Calculations on the etch step (*Si)3SiH + CF2(g) → (*Si)2SiH-CF2-*Si (CF2 inserting into the Si-Si back bond) on H-terminated Si(111) with one H per top-layer Si atom (1.15 nm² surface cell) with ωB97M-V//r2SCAN+rVV10 (remark: r2SCAN+rVV10 missed its lab check on barriers) yield an activation energy Ea, referenced to the adsorbed state of 0.95 eV, a transition-state energy vs. reactants at infinite separation of 0.82 eV, an activation barrier in the reverse direction of 1.96 eV and a largest cumulative energy rise between any state and a later one on the reaction pathway of 0.95 eV.

Calculations on the H-terminated Si dangling bond (Si2O≡Si-H) near the Al2O3/Si(001) interface (depth 0.6 Å in the Si, lower (001) face against Al2O3, interface 2) with HSE06 (remark: one site in one model; a lower structure may be missing; this method missed its lab check) yield a detachment energy of hydrogen as a free atom, with the charge state staying at 0 of 3.49 eV, a binding energy Eb with respect to a free H atom (EF at the Si VBM, Eb > 0 if bound) of 3.18 eV, a H detachment energy to a free atom (electron chemical potential at Si midgap, positive if bound) of 3.43 eV and a BE relative to gas-phase atomic H (EC − EF = 0 in Si, positive = favorable binding) of 2.87 eV.

With r²SCAN, we obtain for interstitial H near the Si4O5N2/Si(001) interface (Δz = 5.5 Å into Si from interface 1, 2 Si bonded in the +1 state, 1 Si in the -1 state) (remark: one site in one model; its depth differs with its charge; the same calculation in HSE06 missed its lab check) a (+1/-1) charge transition level above the Si VBM of 0.60 eV.

With HSE06 on r2SCAN geometries, we obtain for a Zn atom (neighbours O at 1.92, 1.92, 1.99 and 2.08 Å; nearest metal Ga at 3.04 Å; 3.24 Å from the defect) at interstitial H (charge 0; as H on metal; nearest metals Zn at 1.6 Å, In at 2.1 Å, Zn at 3.2 Å, In at 3.5 Å and Ga at 3.6 Å) in amorphous InGaZnO4 of low density (4.75 g/cm³) (remark: a learned potential made the glass; the structure isn't a minimum in HSE06; the isotropic part lacks core polarization; this form is never the stable one in HSE06) a contact hyperfine coupling to the Zn-67 nucleus of -6.8 MHz, a ⁶⁷Zn hyperfine principal value (smallest in magnitude) of -5.5 MHz, a ⁶⁷Zn hyperfine coupling Ayy (intermediate-magnitude principal value) of -6.3 MHz and a largest-magnitude principal value of the ⁶⁷Zn hyperfine tensor of -8.6 MHz.

Calculations on gaseous IrO2Br (name: bromodioxoiridium) with PBE0-D3(BJ)//ωB97X-D3(BJ) (remark: not checked against measurements) yield a vertical IP of 10.22 eV, an adiabatic ionisation energy of 10.07 eV, a vertical electron affinity (VEA) of 2.22 eV, an EA (adiabatic) of 2.63 eV and an anion vertical detachment energy of 2.93 eV.

With r²SCAN, we obtain for a Ga atom (bonded to 4 O; 3.01 Å from the defect) at interstitial H (charge +1; as a hydroxyl; nearest metals Zn at 2.3 Å, Zn at 2.4 Å, Zn at 2.4 Å, In at 2.5 Å and Ga at 3.0 Å) in amorphous 4:2:3 indium-gallium-zinc oxide (remark: such values missed their lab check; a learned potential made the glass) a ⁷¹Ga quadrupolar coupling constant C_Q of 18.1 MHz and an asymmetry parameter of the nuclear quadrupole interaction of 0.77.

With B3LYP-D4/C-PCM, we obtain for the first transition state (TS1) for breaking the Si-N bond of the Si3N4 model cluster Si(NH2)3-NH2 with NH2O⁻(aq) (3 further explicit waters, etchant at 1 mol/L, associative path; at this point: Si-O forms) a silicon–nitrogen separation along the bond to the leaving group of 1.729 angstrom, an absolute value of the imaginary frequency of 68 cm-1, a Si-O distance (forming bond) of 2.551 angstrom and an angle of the bond being formed to the leaving-group bond of 79 °.

With r2SCAN (VASP), we obtain for antimony replacing ruthenium at the intrinsic stacking fault on the (111) plane in Ru (elemental ruthenium) [Fm-3m, cubic] (ΔE = E(site) − E(bulk site)) (remark: not checked against measurements; the reference site may not be converged) an E_seg (hexagonal stacking, 1.1 Å from the fault midplane) of 0.781 eV, an E_site at d = 3.2 Å from the fault center (cubic layer) of 0.251 eV, an E_site at d = 5.4 Å from the fault center (cubic layer) of -0.052 eV and an E_site at d = 9.8 Å from the fault center (cubic layer) of -0.049 eV.

With r2SCAN+rVV10, we obtain for the reaction Ni(NH3)2* + 2 Cl* → NiCl2(NH3)2(g) at the added Ni atom (originally bonded to 4 Cl) on NiCl2(10-14) with a single extra NiCl2 formula unit (1.44 nm² surface cell) (remark: not checked against measurements; another spin state is close in energy) an energy to desorb the etch product of 2.06 eV.

With r²SCAN, we obtain for Cl at the Σ3 (112)[1-10] symmetric tilt grain boundary in fcc Cu (one solute atom per 0.63 nm²) (remark: this method missed its lab check) a lowest segregation energy, referenced to a substitutional site in bulk Cu (negative values favour segregation) of -0.67 eV.

With HSE06, we obtain for a Zr substitutional on Al (Zr_Al) in corundum (aluminum(III) oxide) (remark: this method missed its lab check) a most positive stable charge of 1 e.

Calculations on gaseous ZnCl(Me-amd) (name: chloro(N,N'-dimethylacetamidinato)zinc) with ωB97M-V//ωB97X-D3(BJ) yield a Zn 4s component of the MO hosting the attached electron after geometry relaxation of the anion of 53 %, a Cl 3p component of the MO hosting the attached electron after geometry relaxation of the anion of 8 %, a N 2p component of the MO hosting the attached electron after geometry relaxation of the anion of 8 %, a share of the attached electron's orbital in the relaxed anion not accounted for by the isolated atoms' occupied shells of 25 % and an excess-electron orbital RMS radius (optimised anion) of 2.2 angstrom.

With rev-vdW-DF2, we obtain for pyridine adsorbed on Mo(110), with half a layer of O in threefold hollows (2×1) (intact molecule, surface coverage 0.89 nm^-2) a min. d(N–Mo), adsorbate N to surface Mo of 2.33 angstrom.

With r2SCAN on r2SCAN+rVV10 geometries, we obtain for a C atom (bonded to 3 H and Hf) of intact adsorbed Hf(MeCp)2Me(OMe) on hydroxylated (-111) surface of monoclinic HfO2 with 2.3 terminal and 2.3 bridging OH groups per nm² (adsorbed at an areal density of 0.76/nm²) a C Bader charge (ground state) of -0.35 e, a net Bader charge of the core-ionized carbon atom, core-hole charge included of -1.19 e and a screening electrons gained by the adsorbate with the core hole (Bader count, which overstates charge transfer) of 0.10.

Calculations on gaseous ZnMeF with PBE0-D3(BJ) yield a Zn-C bond distance, center to ligand of 1.899 angstrom, a Zn-F bond distance, center to ligand of 1.741 angstrom, an IAO charge on the central Zn of 1.31 e and a Bader partial charge on the Zn centre of 1.03 e.

Calculations on graphene-supported Ni_4 cluster (lowest-energy isomer identified, without surface reaction) with PBEsol (remark: the same calculation in r2SCAN+rVV10 missed its lab check) yield an average adatom–adatom binding energy per atom of the cluster, isolated-adatom reference (positive = attractive) of 1.04 eV, an energy to remove one atom from the cluster as an isolated adatom of 2.00 eV, an energy per atom relative to the bulk metal of 2.32 eV, an average binding energy per atom of the supported cluster, free-atom reference (positive = bound) of 3.13 eV and an energy to split into supported clusters of 2 and 2 atoms of 3.33 eV.

With DD-r2SCAN, we obtain for a P substitutional on Si neighboring an O vacancy (P_Si–V_O) in low quartz (silicon(IV) oxide) (minimum-energy configuration at every charge state) (remark: not checked against measurements) an acceptor ionization energy (0/-) of 8.02 eV.

With ωB97M(2)//PBE0-D3(BJ), we obtain for the gas-phase reaction SbCl2(NH2) → SbCl2 + NH2 (remark: not checked against measurements) an enthalpy of bond dissociation at 298 K of 289.6 kJ mol⁻¹.

Calculations on the NiSi(111) slab with one Sb atom substituted at the Ni site 0.3 Å below its Ni/Si-terminated surface (axis convention b < a < c, Sb relaxes away from the substitutional site) with r2SCAN+rVV10 on rescaled rev-vdW-DF2 geometries (remark: the same calculation in rev-vdW-DF2 missed its lab check on pure metals; reference state: metastable, as a structure with a displaced host atom lies over 1 eV lower) yield an E_seg (vs. equivalent site 4.0 Å deep, negative when this site is preferred) of -4.11 eV.

With PBEsol, we obtain for Hf2PbC [P63/mmc] (remark: not checked against measurements) a product of bulk resistivity and electron mean free path for current along a, with constant mean free path of 10.2 ×10⁻¹⁶ Ω m², a ρ₀λ product along c (constant mean free path approximation) of 34.6 ×10⁻¹⁶ Ω m² and a product of bulk resistivity and electron mean free path, averaged over current directions, with constant mean free path of 13.3 ×10⁻¹⁶ Ω m².

Calculations on rutile TiO2 with 1 Ti replaced by Al and 1 O by F in a supercell of 8 formula units ((101) film commensurately strained to a RuO2 substrate, minimum-energy configuration among those examined, P1, ideal rutile crystal axes, single domain, 0 K, all strains held constant) with PBEsol (remark: the same calculation in r2SCAN+rVV10 missed its lab check; for one orientation of the dopants; r2SCAN+rVV10 missed a lab check of how strain shifts anatase's soft mode; undoped rutile TiO2 comes out much too soft) yield an electric-field-induced polarisation at 1 MV/cm along the softer of the two film-normal directions of 10.06 μC/cm² and a stored energy density at an out-of-plane field of 1 MV/cm in the softer direction of 4.84 J/cm³.

Calculations on the gas-phase dissociative electron attachment e⁻ + SnMe3Br → SnMe3⁻ + Br with PBE0-D3(BJ)//ωB97X-D3(BJ) (remark: not checked against measurements) yield a thermochemical threshold at 0 K of 2.23 eV.

With scalar-relativistic r2SCAN, we obtain for a two-atom system of uncharged Sc and Ti in free space (Φ = V/VC, with VC the bare-nucleus Coulomb repulsion, lowest electronic state found) (remark: not checked against measurements; r2SCAN's free Ti atom has a configuration that isn't the lowest in CCSD(T)) a screening function at r = 1.4 Å of 0.00207, a screening function at r = 1.5 Å of 0.00117, a screening function at r = 1.6 Å of 0.000565, a screening function at r = 1.8 Å of -4.68e-05 and a screening function at r = 2 Å of -0.000317.

Calculations on single Ca atom on a freestanding hexagonal-phase SiO2 bilayer, pristine (at the site where it adsorbs) with r2SCAN+rVV10 yield a Bader charge of Ca of 0.82 e, a Hirshfeld moment on Ca of 0.25 μB, a total magnetic moment of 0 μB, a d_min(Ca–O) of 2.63 angstrom and a d_min(Ca–Si) of 3.29 angstrom.